Simulation summary

Sr₂Bi₂O₅ in P2₁/m
functional: r²SCAN
energy of the self-trapped hole level above the valence band maximum: 1.19 eV
self-trapping energy for holes: 0.11 eV

TlSmF₄ in Pnma
functional: r²SCAN
energy of the self-trapped hole level above the valence band maximum: 2.97 eV
self-trapping energy for holes: 1.25 eV
hole polaron hopping barrier: 0.35 eV

ilmenite-type zinc metatitanate
functional: r²SCAN
energy of the self-trapped hole level above the valence band maximum: 0.93 eV
self-trapping energy for holes: 0.26 eV
depth of the self-trapped hole level on O: 0.93 eV

RbBiSiS₄ in P2₁/c
functional: r²SCAN
energy of the self-trapped hole level above the valence band maximum: 1.70 eV
self-trapping energy for holes: 0.34 eV

In(SeO₃)(OH) in P-1
functional: r²SCAN
energy of the self-trapped hole level above the valence band maximum: 1.93 eV
self-trapping energy for holes: 0.75 eV

K₂In₂B₂P₄O₁₆(OH)₂ in P-1
functional: r²SCAN
energy of the self-trapped hole level above the valence band maximum: 2.30 eV
self-trapping energy for holes: 0.949 eV

Cu₃PO₄ (copper(I) phosphate) in P-3m1
functional: r²SCAN
energy of the self-trapped hole level above the valence band maximum: 1.14 eV
self-trapping energy for holes: 0.50 eV

hexagonal lithium peroxide in P6₃/mmc
functional: r²SCAN
energy of the self-trapped hole level above the valence band maximum: 2.19 eV
self-trapping energy for holes: 0.83 eV

LaTa₇O₁₉ (lanthanum heptatantalate) in P-6c2
functional: r²SCAN
energy of the self-trapped hole level above the valence band maximum: 1.88 eV
self-trapping energy for holes: 0.693 eV

orthorhombic potassium thiocyanate
functional: r²SCAN
energy of the self-trapped hole level above the valence band maximum: 0.96 eV
self-trapping energy for holes: 0.30 eV

(NH₄)₂TiCl₆ in Fm-3m
functional: r²SCAN+rVV10
energy of the self-trapped hole level above the valence band maximum: 2.30 eV
self-trapping energy for holes: 0.708 eV

CaAl₂O₄ (monocalcium aluminate) in P2₁/m
functional: r²SCAN
energy of the self-trapped hole level above the valence band maximum: 2.30 eV
self-trapping energy for holes: 0.689 eV